Computed values

CaCdGe2N4 (I-4)
functional: r2SCAN
conduction-band density of states effective mass: 0.20 mₑ
electron effective mass in the lightest direction: 0.20 mₑ
electron effective mass in the heaviest direction: 0.21 mₑ
splitting between the lowest and next conduction bands at the conduction band minimum: 2.30 eV
m*_DOS,h: 6.76 mₑ
smallest principal effective mass of holes: 2.01 mₑ

Tl2ZnGeO4 (I-4)
functional: r2SCAN
conduction-band density of states effective mass: 2.49 mₑ
electron effective mass in the lightest direction: 0.64 mₑ
electron effective mass in the heaviest direction: 1.39 mₑ
splitting between the lowest and next conduction bands at the conduction band minimum: 1.25 eV
m*_DOS,h: 2.31 mₑ
smallest principal effective mass of holes: 1.82 mₑ

Cr2S3 (C2/m)
functional: r2SCAN+rVV10
conduction-band density of states effective mass: 2.11 mₑ
electron effective mass in the lightest direction: 0.16 mₑ
electron effective mass in the heaviest direction: 19.46 mₑ
splitting between the lowest and next conduction bands at the conduction band minimum: 0.73 eV
m*_DOS,h: 1.58 mₑ
smallest principal effective mass of holes: 0.68 mₑ

MgZrN2 (P-6m2)
functional: r2SCAN+rVV10
conduction-band density of states effective mass: 2.07 mₑ
electron effective mass in the lightest direction: 0.37 mₑ
electron effective mass in the heaviest direction: 3.69 mₑ
splitting between the lowest and next conduction bands at the conduction band minimum: 1.49 eV
m*_DOS,h: 0.68 mₑ
smallest principal effective mass of holes: 0.17 mₑ

KFeSe2 (C2/m)
functional: r2SCAN
conduction-band density of states effective mass: 7.141 mₑ
electron effective mass in the lightest direction: 2.269 mₑ
electron effective mass in the heaviest direction: 16.055 mₑ
splitting between the lowest and next conduction bands at the conduction band minimum: 0.12 eV
m*_DOS,h: 2.336 mₑ
smallest principal effective mass of holes: 0.71 mₑ

TaNbO4Cl2 (P21/m)
functional: r2SCAN+rVV10
conduction-band density of states effective mass: 1.33 mₑ
electron effective mass in the lightest direction: 0.29 mₑ
splitting between the lowest and next conduction bands at the conduction band minimum: 0.25 eV
m*_DOS,h: 3.82 mₑ
smallest principal effective mass of holes: 1.08 mₑ
maximum eigenvalue of the hole effective-mass tensor: 8.84 mₑ

antifluorite Rb2O
functional: r2SCAN
conduction-band density of states effective mass: 0.37 mₑ
electron effective mass in the lightest direction: 0.37 mₑ
electron effective mass in the heaviest direction: 0.37 mₑ
splitting between the lowest and next conduction bands at the conduction band minimum: 3.16 eV
m*_DOS,h: 15.10 mₑ
smallest principal effective mass of holes: 4.31 mₑ

HfSeS (P3m1)
functional: r2SCAN+D4
conduction-band density of states effective mass: 2.16 mₑ
smallest splitting between the lowest and next conduction bands near the conduction band minimum: 2.54 eV
electron effective mass in the lightest direction: 0.45 mₑ
electron effective mass in the heaviest direction: 2.39 mₑ
splitting between the lowest and next conduction bands at the conduction band minimum: 2.81 eV
m*_DOS,h: 1.12 mₑ